crystal	symmetry	case	method	remark	result
Fe(C4H4N8)(SCN)2·2H2O	P-1	-	r2SCAN + SOC	The undoped crystal's own electrons and holes change the coefficient by 10 μV/K or more up to 10¹⁹ per cm³ at 600 K and up to 10²⁰ at 900 K, and the second set's often at heavier doping and lower temperature too. Those values, of which some even have their sign reversed, hang on the gap, and on giving electrons and holes the same relaxation time. r2SCAN usually makes a gap too narrow. HSE06 gives these bands a gap of 1.83 eV; The holes are so heavy that they may hop rather than move in bands, which the calculation assumes	intrinsic carrier density at 600 K 2.5e+18 cm^-3; intrinsic carrier density at 900 K 3.5e+19 cm^-3
LaCoIn5	P4/mmm	-	r2SCAN	-	square root of the per-axis mean-square displacement (MSD) of La at 0 K 0.034 Å; square root of the per-axis mean-square displacement (MSD) of Co at 0 K 0.045 Å; square root of the per-axis mean-square displacement (MSD) of In at 0 K 0.042 Å
ordered InAs₀.₂₅P₀.₇₅	P4̄3m	-	r2SCAN and r2SCAN+rVV10	signs depend on the cell's orientation	electrooptic constant r41 2.65 pm/V
AgMg(CO3)2	P-1	-	r2SCAN	-	cv at 298 K 0.616 J g⁻¹ K⁻¹
2H-CuGaO2	P63/mmc	holes	r2SCAN + SOC	The undoped crystal's own electrons and holes change the coefficient by 10 μV/K or more up to 10¹⁸ per cm³ at 900 K, and the second set's often at heavier doping and lower temperature too. Those values hang on the gap, and on giving electrons and holes the same relaxation time. r2SCAN usually makes a gap too narrow. HSE06 gives these bands a gap of 2.44 eV	Seebeck coefficient at 900 K and a carrier concentration of 1e+18 cm⁻³ 797 μV/K; Seebeck coefficient at 900 K and a carrier concentration of 1e+19 cm⁻³ 693 μV/K; Seebeck coefficient at 900 K and a carrier concentration of 1e+20 cm⁻³ 496 μV/K; Seebeck coefficient at 900 K and a carrier concentration of 1e+21 cm⁻³ 295 μV/K
ordered CuIn₀.₅Al₀.₅Te₂	I4̄	-	r2SCAN+rVV10	-	Te c-axis RMS displacement at 298 K 0.106 Å; 298 K rms displacement ⟨u_⊥c²⟩^(1/2) of tellurium atoms 0.105 Å
cobalt(II) hexafluoroantimonate	P1̄	-	r2SCAN+U+rVV10	without LO-TO splitting	highest-frequency Γ mode without LO–TO splitting 706 cm^-1
ZnCrN2	Pna21	at 300 K	r2SCAN	-	lattice thermal conductivity (kL) 32 W/(m K); monoisotopic lattice thermal conductivity 33 W/(m K); lattice thermal conductivity at a crystallite size of 100 nm 11 W/(m K); lattice heat diffusivity 11 mm²/s; ρc_v 2.76 MJ/(m³ K); anharmonic phonon line width in % of frequency (heat-capacity-weighted average) 1.2
Ti2Pt2AlSb	I-42d	at 300 K	r2SCAN	-	lattice thermal conductivity along the a axis within a single 100 nm grain 6.7 W/(m K); b-axis κph within one 100 nm crystallite 6.7 W/(m K); grain-interior phonon thermal conductivity parallel to c at 100 nm grain size 5.9 W/(m K)
AsTeSe2	P1	electrons	HSE06 + SOC	-	Seebeck coefficient at 600 K and a carrier concentration of 1e+18 cm⁻³ -624 μV/K; Seebeck coefficient at 600 K and a carrier concentration of 1e+19 cm⁻³ -427 μV/K; Seebeck coefficient at 600 K and a carrier concentration of 1e+20 cm⁻³ -236 μV/K; Seebeck coefficient at 600 K and a carrier concentration of 1e+21 cm⁻³ -91 μV/K
Sr₃Ga₂As₄	C2/c	-	r2SCAN + SOC	-	σ/τ (undoped, 600 K) 0.00014 ×10¹⁸ per Ω m s; σ/τ (undoped, 900 K) 0.0082 ×10¹⁸ per Ω m s
Ba₂In	Pnma	-	r2SCAN	-	percent change in lattice parameter a per 1% change in volume 0.77; percent change in lattice parameter b per 1% change in volume 0.06; % change in c per 1% change in cell volume 0.17
Zr₅GaSn₃	P6₃/mcm	-	r2SCAN	-	percent change in lattice parameter a per 1% change in volume 0.32; % change in c per 1% change in cell volume 0.37
LaPdScTe₃	P2₁/m	holes	r2SCAN + SOC	The undoped crystal's own electrons and holes change the coefficient by 10 μV/K or more up to 10²⁰ per cm³ at 300 K, up to 10²⁰ at 600 K and up to 10²⁰ at 900 K, and the second set's often at heavier doping and lower temperature too. Those values, of which some even have their sign reversed, hang on the overlap, and on giving electrons and holes the same relaxation time. r2SCAN can close a real gap. HSE06 gives these bands no gap	Seebeck coefficient at 600 K and a carrier concentration of 1e+18 cm⁻³ -10 μV/K; Seebeck coefficient at 600 K and a carrier concentration of 1e+19 cm⁻³ -8 μV/K; Seebeck coefficient at 600 K and a carrier concentration of 1e+20 cm⁻³ 17 μV/K; Seebeck coefficient at 600 K and a carrier concentration of 1e+21 cm⁻³ 17 μV/K
Al₂GeO₅	Cmcm	electrons in the conduction band	r2SCAN + SOC	-	Seebeck coefficient at 900 K and a carrier concentration of 1e+18 cm⁻³ -540 μV/K; Seebeck coefficient at 900 K and a carrier concentration of 1e+19 cm⁻³ -344 μV/K; Seebeck coefficient at 900 K and a carrier concentration of 1e+20 cm⁻³ -163 μV/K
CuInTeS	I212121	electrons	HSE06 + SOC	-	maximum PF/τ at 300 K 1.2 ×10¹⁰ W/(m K² s); maximum PF/τ at 600 K 4.0 ×10¹⁰ W/(m K² s); maximum PF/τ at 900 K 11 ×10¹⁰ W/(m K² s)
SrHfSi₃O₉	P6̄c2	holes	HSE06 + SOC	-	maximum PF/τ at 300 K 13 ×10¹⁰ W/(m K² s); maximum PF/τ at 600 K 24 ×10¹⁰ W/(m K² s); maximum PF/τ at 900 K 28 ×10¹⁰ W/(m K² s)
LuBiCl₆	C2	-	r2SCAN+rVV10	-	upper limit of the phonon spectrum 270 cm^-1; highest longitudinal-optic mode frequency at the Brillouin zone centre 267 cm^-1; arithmetic mean of the phonon frequencies 145 cm^-1; TD derived from the average phonon frequency 277 K; largest phonon band gap 38 cm^-1; zero-point energy correction 26.9 meV atom⁻¹
zirconium dioxide	Pca2₁	electrons in the conduction band	HSE06 + SOC	-	Seebeck coefficient at 600 K and a carrier concentration of 1e+18 cm⁻³ -816 μV/K; Seebeck coefficient at 600 K and a carrier concentration of 1e+19 cm⁻³ -617 μV/K; Seebeck coefficient at 600 K and a carrier concentration of 1e+20 cm⁻³ -419 μV/K; Seebeck coefficient at 600 K and a carrier concentration of 1e+21 cm⁻³ -224 μV/K
Ba₂CePtO₆	Fm3̄m	-	r2SCAN	-	square root of the per-axis mean-square displacement (MSD) of Ba at 0 K 0.038 Å; square root of the per-axis mean-square displacement (MSD) of Ce at 0 K 0.029 Å; square root of the per-axis mean-square displacement (MSD) of Pt at 0 K 0.025 Å; square root of the per-axis mean-square displacement (MSD) of O at 0 K 0.062 Å
Li3AlF6	Pna21	-	r2SCAN	-	C44 45.0 GPa; C55 30.8 GPa; C66 36.7 GPa
Sr₂Fe₃O₃Se₂	Pbam	at 300 K	r2SCAN	-	κ-weighted median phonon group velocity for transport along the least conductive direction 1.9 km s⁻¹; κ-weighted median phonon lifetime for transport along the least conductive direction 5.1 ps
ZnSiP	C2/m	holes	HSE06 + SOC	-	Seebeck coefficient at 600 K and a carrier concentration of 1e+18 cm⁻³ 225 μV/K; Seebeck coefficient at 600 K and a carrier concentration of 1e+19 cm⁻³ 280 μV/K; Seebeck coefficient at 600 K and a carrier concentration of 1e+20 cm⁻³ 120 μV/K
YAlGeO₅	Pbam	electrons in the conduction band	r2SCAN + SOC	-	Seebeck coefficient at 600 K and a carrier concentration of 1e+18 cm⁻³ -496 μV/K; Seebeck coefficient at 600 K and a carrier concentration of 1e+19 cm⁻³ -301 μV/K; Seebeck coefficient at 600 K and a carrier concentration of 1e+20 cm⁻³ -127 μV/K
Al₂SnO₄	Ama2	-	r2SCAN	-	refractive index for polarisation parallel to the a-axis 1.877; refractive index for light polarized along the b axis 1.805; n (E ∥ c) 1.901
Be2(BO3)(OH)·H2O	P1	-	r2SCAN+rVV10	-	rms displacement of B along the a axis at 298 K 0.061 Å; u_rms(B) along b at 298 K 0.061 Å; B c-axis RMS displacement at 298 K 0.095 Å; rms displacement of O along the a axis at 298 K 0.083 Å; u_rms(O) along b at 298 K 0.086 Å; O c-axis RMS displacement at 298 K 0.111 Å
Ta₅Al₃C	P6₃/mcm	-	r2SCAN	-	electron–phonon coupling constant λ 0.37; percentage of the electron-phonon coupling constant λ from the three lowest branches 14 %; critical temperature for superconductivity 0.15 K; anisotropic superconducting transition temperature 0.19 K; Tc^McMillan 0.16 K; Tc^AD 0.17 K
Sr2Bi3	Pnna	electrons	HSE06 + SOC	-	maximum PF/τ at 300 K 0.54 ×10¹⁰ W/(m K² s); maximum PF/τ at 600 K 1.6 ×10¹⁰ W/(m K² s); maximum PF/τ at 900 K 2.7 ×10¹⁰ W/(m K² s)
CuCd(AsO₄)(OH)	Pnma	-	r2SCAN and HSE06	-	optical permittivity ε_opt 3.53; refractive index 1.88; linear birefringence 0.020; reflectivity below the band gap 0.093; electronic polarisability 10.8 Å³ per formula unit; ωLO,max 3243 cm^-1
La₂MgO₄	Cmce	holes	HSE06 + SOC	-	Seebeck coefficient at 600 K and a carrier concentration of 1e+18 cm⁻³ 828 μV/K; Seebeck coefficient at 600 K and a carrier concentration of 1e+19 cm⁻³ 630 μV/K; Seebeck coefficient at 600 K and a carrier concentration of 1e+20 cm⁻³ 432 μV/K; Seebeck coefficient at 600 K and a carrier concentration of 1e+21 cm⁻³ 243 μV/K
AlPSe₄	P4̄2c	at 300 K	r2SCAN+rVV10	-	50% thermal conductivity accumulation frequency 98 cm^-1; 90% thermal conductivity accumulation frequency 235 cm^-1
Sr₂MgBiSb	Cmc2₁	-	r2SCAN+rVV10	-	energy difference ΔE (non-polar reference minus polar structure) 54.5 meV atom⁻¹